DFT results

LiMoOsAl (110) surface in F-43m, #216, 6.4 Å thick layer
functional: PBEsol
work function: 4.2 eV

MnFe5CoNi5 in P4mm, #99, Cu_Ni (site 2 of 5), 10% Cu-doped
functional: PBEsol
density of states within about 0.4 eV of the Fermi level: 0.978 states/eV per atom
spin polarisation near the Fermi level: -8.93 %
net spin moment of the cell: 32.14 μB
largest spin moment on one atom: 2.562 μB